Simulation summary

Q: What does r²SCAN give for Sc₂PtGa₃ (P3m1)?
A: The reflectivity at 450 nm is 55 %, the reflectivity at 550 nm is 55 %, the reflectivity at 633 nm is 52 % and the reflectivity at 650 nm is 53 %.

Task: estimate the r²SCAN+rVV10 result for GeTe₂ (Ibam).
Answer: reflectivity at 450 nm 34 %, reflectivity at 550 nm 33 %, reflectivity at 633 nm 32 % and reflectivity at 650 nm 32 %